Simulation summary

Calculations on orthorhombic HoRuGe (space group Pnma) with r²SCAN yield an elastic constant C44 of 56.9 GPa, an elastic constant C55 of 45.8 GPa and an elastic constant C66 of 68.3 GPa.